Calculations on the band of the scissor of SiH2 bonded to Si (mixed with the scissor of SiH2 bonded to Ge and Si; one mode per cell) at the reacting site after the step Si2H6(g) → Si2H5* + H* (at the two atoms of one dimer (bare Si and bare Ge)) on clean Si(001)-2×1 (2.4 nm² cell) with r²SCAN+rVV10 (remark: not checked against measurements; this method's intensities are noisy on Si and Ge, and weak ones by twofold or more; the product may have lower forms) yield an integrated IR absorption intensity per cell, polarised along the surface normal of 0.1 km/mol. Calculations on the band of the rock of CH3 bonded to N (the 3rd highest in wavenumber of 3 such; 4 modes per cell) at the reacting site before the step O-Hf(C5H5)(NMe2)2* → O-HfH(C5H5)(NMe2)* + MeN=CH2 (earlier: HfCp(NMe2)3 binds at O-H and loses NMe2 as HNMe2) on OH-terminated α-cristobalite SiO₂(101) with 4.9 single Si-OH groups per nm² (simulation cell of 1.6 nm²) with rev-vdW-DF2 (remark: not checked against measurements) yield an integrated IR absorption intensity per cell, polarised along the surface normal of 18 km/mol.